Simulation summary

SiO2 on diamond(111), mean line of the regular Si atoms inside the amorphous SiO2 in a stack
functional: PBEsol ΔSCF on HSE06 geometries
remark: one small model of the interface
core-level Si 2p binding energy (from the valence band maximum of diamond, calibrated to one measured line): 103.57 eV

gaseous CoI(CO)3, name: tricarbonyliodocobalt
functional: G0W0@ωB97X-D3(BJ)//ωB97X-D3(BJ)
remark: not checked against measurements; a ground state's spin is unsure
binding energy of occupied level 7 (counted from the highest, with levels of like energy grouped): 10.4 eV
binding energy of occupied level 8 (counted from the highest, with levels of like energy grouped): 11.0 eV
binding energy of occupied level 9 (counted from the highest, with levels of like energy grouped): 11.2 eV
binding energy of occupied level 10 (counted from the highest, with levels of like energy grouped): 15.6 eV
binding energy of occupied level 11 (counted from the highest, with levels of like energy grouped): 15.9 eV
binding energy of occupied level 12 (counted from the highest, with levels of like energy grouped): 17.1 eV

amorphous In-Ga oxide (In:Ga = 2:1), O atom (bonded to 3 In and 1 Ga; to 2 In and 1 Ga without the defect; 3.05 Å from the defect) at an O vacancy holding two H (charge +2; as one H on metal and a hydroxyl; the missing O was bonded to 2 In and 2 Ga; nearest metals Ga at 1.8 Å, Ga at 1.9 Å, In at 2.7 Å, In at 3.2 Å and Ga at 3.5 Å)
functional: r2SCAN
remark: such values missed their lab check; a learned potential made the glass; includes a lasting rearrangement of the glass
quadrupole coupling C_Q of ¹⁷O: 3.49 MHz
field-gradient asymmetry η: 0.42

antiparallel MgCl2/ZrS2 heterobilayer with AbC BaC stacking (MgCl2 on top), sites lettered from the bottom, anions in capitals, strained to a common lattice
functional: optB86b-vdW
remark: not checked against measurements
valence band maximum relative to the vacuum above: -6.460 eV
conduction band minimum relative to the vacuum above: -5.387 eV